Simulation summary

## Pb2HfTiO6 (Pmm2)
DFT-PBEsol results
remark: doubtful
orientationally averaged effective hole mass (harmonic average): 0.505 m_0

## ordered KCl$_{0.75}$Br$_{0.25}$ (R$\bar{3}$m, No. 166), under biaxial strain of +3% in the (0001) plane, other dimensions fixed
DFT-r2SCAN results
orientationally averaged effective hole mass (harmonic average): 2.573 m_0
strain energy: 6.859 meV/atom
mean biaxial stress (tension positive): 1.060 GPa

## Nb$_{2}$TaAsO$_{10}$ (Pm, No. 6), uniaxial strain ∥ [010]: -3%, transverse dimensions constant
DFT-r2SCAN results
orientationally averaged effective hole mass (harmonic average): 1.710 m_0
strain energy: 12.18 meV/atom
longitudinal stress in uniaxial tension (+) or compression (−): -9.593 GPa

## NiK$_{2}$F$_{6}$ (Fm$\bar{3}$m, No. 225)
PW91 results
remark: doubtful
orientationally averaged effective hole mass (harmonic average): 8.409 m_0

## MgSnO$_{2}$, two-dimensional structure, both in-plane lattice constants changed by +2%
DFT-r2SCAN results
remark: doubtful
orientationally averaged effective hole mass (harmonic average): 1.550 m_0

## Y$_{2}$AsPO$_{8}$ (I$\bar{4}$m2, No. 119)
DFT-PBEsol results
orientationally averaged effective hole mass (harmonic average): 3.460 m_0

## Nb$_{2}$BiTaLi$_{4}$O$_{12}$ (R3, No. 146), under uniaxial strain of -1.5% in the [0001] direction
rev-vdW-DF2 results
remark: doubtful
orientationally averaged effective hole mass (harmonic average): 3.231 m_0

## Zn$_{5}$CdS$_{3}$Se$_{3}$ (P3m1, No. 156)
optB88-vdW results
orientationally averaged effective hole mass (harmonic average): 0.301 m_0

## YGa$_{2}$InN$_{4}$ (P3m1, No. 156)
DFT-PBEsol results
orientationally averaged effective hole mass (harmonic average): 0.663 m_0
Voigt–Reuss–Hill shear modulus: 39.63 GPa
Hill-averaged Young's modulus: 108.8 GPa
C11: 224.2 GPa
C12: 95.20 GPa

## ordered PbZnSe$_{1.5}$Te$_{0.5}$ (Pm, No. 6)
DFT-PBEsol results
orientationally averaged effective hole mass (harmonic average): 0.643 m_0

## ordered Sc$_{0.6}$In$_{0.2}$Al$_{0.2}$N (I4mm, No. 107), biaxial ε$_{∥}$ = +1%, (110) plane
DFT-PBE results
orientationally averaged effective hole mass (harmonic average): 0.342 m_0

## baddeleyite (ZrO$_{2}$), shear strain of +2.4% between the [010] and [001] directions
DFT-PBEsol results
remark: doubtful: the differences between the cells may be largely numerical noise or rounding
orientationally averaged effective hole mass (harmonic average): 2.422 m_0

## AlInO$_{3}$ (P6$_{3}$/mmc, No. 194), biaxial ε$_{∥}$ = -0.75%, (0001) plane
LAK results
orientationally averaged effective hole mass (harmonic average): 1.586 m_0
strain energy: 1.646 meV/atom
mean biaxial stress (tension positive): -2.625 GPa

## ordered SrHf$_{0.5}$Ti$_{0.5}$O$_{3}$ (P4/mmm, No. 123), under 3 GPa pressure
DFT-PBEsol results
remark: doubtful
orientationally averaged effective hole mass (harmonic average): 1.215 m_0

## TaK$_{2}$SbO$_{6}$ (Fm$\bar{3}$m, No. 225)
DFT-r2SCAN results
remark: doubtful
orientationally averaged effective hole mass (harmonic average): 1.378 m_0

## CuThAgS$_{3}$ (Cmcm, No. 63), same cell size and shape as KThCuS$_{3}$
DFT-PBEsol results
remark: doubtful
orientationally averaged effective hole mass (harmonic average): 1.538 m_0